DFT results

An iron dopant on an yttrium site (FeY) in cubic Y2O3 in Ia-3, cubic (charge -2, spin 3/2, on the Y site with 6 O at a mean 2.28 Å, about C1 symmetry, nucleus: Y with 6 O at 2.23 to 2.35 Å, 3.27 Å from the atom with the most spin) was studied in DD-PBE0 on HSE06 geometries (remark: hardly checked against measurements for such a metal; the isotropic part lacks core polarization), where its ⁸⁹Y isotropic hyperfine coupling constant equals 5.78 MHz and its A_dip(⁸⁹Y) (A∥ = A_iso + 2A_dip) equals 0.29 MHz.